With HSE06 + transition-state theory with r²SCAN prefactors, we obtain for O-site vacancy in a low-density amorphous InGaZnO4 model (5.53 g/cm³) (168-atom sample no. 3) (remark: a learned potential made the glass; not checked against measurements; corrected for the glass's own relaxation) an activation energy of the defect diffusion coefficient, charge +2, 100–400 °C of 1.23 eV and an Arrhenius pre-exponential of the diffusivity as log10(D_0 in cm²/s), q = +2, T = 100–400 °C of -2.0.